DFT results

We ran PBEsol on HSE06 geometries on the complex formed by a Sc atom occupying an Al lattice site and a Li atom occupying an Al lattice site (Sc_Al–Li_Al) in AlN (aluminium nitride) (net charge +1, electron spin 3/2, roughly Cs local symmetry) and found that its total net spin on aluminum atoms is 0.06 electrons, its total net spin on lithium atoms is 0.10 electrons, its total net spin on nitrogen atoms is 2.83 electrons and its total net spin on scandium atoms is 0.01 electrons.
We ran HSE06 on the complex formed by an Y atom occupying an Al lattice site and a C atom occupying an O lattice site (Y_Al–C_O) in alpha-aluminium oxide (spin-1/2 center with charge +3 and roughly C1 symmetry) and found that its total net spin on aluminum atoms is 0.07 electrons, its total net spin on carbon atoms is 0.62 electrons, its total net spin on oxygen atoms is 0.27 electrons and its total net spin on yttrium atoms is 0.04 electrons.